DFT results

With r²SCAN, we obtain for Ta8Ni8GeSi7 (space group Pm) a formation energy per atom of -0.7 eV per atom.
Calculations on Li2BeZnP2 (space group P4/nmm) with r²SCAN yield a formation energy per atom of -0.6 eV per atom.
Calculations on SrSb2S2 (space group C2/m) with r²SCAN yield a formation energy per atom of -1.0 eV per atom.
With r²SCAN, we obtain for Zn4Sb2O9 (space group P-3c1) a formation energy per atom of -1.6 eV per atom.
With r²SCAN, we obtain for Tl2CdZrS4 (space group C2/c) a formation energy per atom of -1.0 eV per atom.
Calculations on LiMgCd2 (space group I4/mmm) with r²SCAN yield a formation energy per atom of -0.2 eV per atom.
With r²SCAN, we obtain for ScRu6P4 (space group P-6m2) a formation energy per atom of -0.8 eV per atom.
With r²SCAN, we obtain for Li3IrPd2 (space group P-6m2) a formation energy per atom of -0.3 eV per atom.